Q: What does r2SCAN+U give for double perovskite FeIrO6Sr2 in P21/c, no. 14?
A: The resistivity times mean free path along worst axis is 30.2 ×10⁻¹⁶ Ω m² and the spin polarisation of current is -100 %.

Q: What does r2SCAN give for Ba6Ga4La2O15 in Cc, no. 9?
A: The mean Bader charge (Ba) is 1.56 e, the mean Bader charge (La) is 2.13 e, the mean Bader charge (Ga) is 1.84 e and the mean Bader charge (O) is -1.40 e.